Simulation summary

A neutral Ti-on-Sc antisite (site 1 of 2) in Sc3TiN4 in Cmmm (32-atom cell) was studied in DFT-HSE06, where its N(E) within ~0.4 eV of EF equals 0.174 states/eV per atom.
Within DFT-r2SCAN, a Mo-for-Nb substitution (site 1 of 2) in hexagonal Nb4B2SnAs in P-6m2, #187 (1 out of 16) is found to have an a-axis length of 3.344 Å, a length of lattice vector c of 12.89 Å, a mean distance between the dopant and its 3 nearest neighbours of 2.246 Å and a ΔV_atom/V_atom of -0.530 %.
Within DFT-HSE06, the (1 0 0) face of orthorhombic MgZnS2 in Pnma, #62 (9.4 Å thick film) is found to have an E_vac − E_VBM of 6.34 eV.
The (100) surface of La4In2O in I4/mmm (4.9 Å film) was studied in DFT-r2SCAN, where its surface formation energy equals 0.82 J m⁻².
A thin (001)-oriented layer of LaRuIn4 (thickness t ≈ 15 Å (ordered-cell indices), Al substitution at the outermost In sites) was studied in DFT-PBEsol, where its workfunction equals 3.31 eV.
The (11-20) face of hexagonal Cr2WMoN4 in P-6m2, #187 (5.6 Å thick film) was studied in DFT-PBEsol (remark: doubtful), where its nearest-neighbor distance averaged over all atoms equals 1.960 Å, its film thickness (nucleus to nucleus) equals 4.140 Å and its closest atom–atom distance equals 1.912 Å.
Within AM05, orthorhombic Ba2AuCu in Amm2, #38 is found to have a N(E) within ~0.2 eV of EF of 0.691 states/eV per atom and an avg. Fermi velocity vF of 4.493 10⁵ m/s.
A neutral Fe vacancy in cubic Fe2Pt in Fd-3m, #227 (24-atom supercell, Pt-rich conditions) was studied in DFT-PBEsol, where its defect formation energy equals 0.80 eV.
Br substituting for S (site 3 of 3) in Cd5ZnS5Se in R3 (1 in 10) was studied in DFT-r2SCAN, where its a-axis length equals 7.224 Å, its length of lattice vector c equals 20.50 Å, its mean distance between the dopant and its 4 nearest neighbours equals 2.877 Å and its ΔV_atom/V_atom equals 3.402 %.
orthorhombic Ca2CoCuO4 in Cmmm, #65 was studied in PBEsol+SOC, where its calculated band gap equals 0.00 eV.
Within BLYP, a K-for-Ba substitution in cubic Ba3Nb4O12 in Im-3m, #229 (1 out of 6) is found to have a N(E) within ~0.4 eV of EF of 0.160 states/eV per atom.
cubic TiRhCuSn in F-43m, #216 was studied in HISS+SOC (remark: doubtful: the gap is so narrow that the bands may be inverted), where its electron effective mass m* equals 1.09 mₑ.
Within DFT-HSE06, the (0 1 0) face of monoclinic LaBiO3 in P2_1/c, #14 (6.3 Å thick film) is found to have an electron affinity (EA) of 1.79 eV.
A Cd-for-Au substitution in hexagonal SrAuSi in P-6m2, #187 (1 out of 8) was studied in DFT-r2SCAN, where its a-axis length equals 4.296 Å, its length of lattice vector c equals 4.665 Å, its mean distance between the dopant and its 3 nearest neighbours equals 2.568 Å and its ΔV_atom/V_atom equals 1.111 %.
The (1 0 1) face of L10 AuCu in P4/mmm, #123 (6.6 Å thick film) was studied in EAM (force field), where its surface formation energy equals 1.33 J m⁻².
Within DFT-HSE06, a Bi-for-Pb substitution (site 2 of 3) in orthorhombic Pb4SeTe3 in Pmmm, #47 (1 out of 16) (remark: doubtful) is found to have a substitutional energy of 1.03 eV.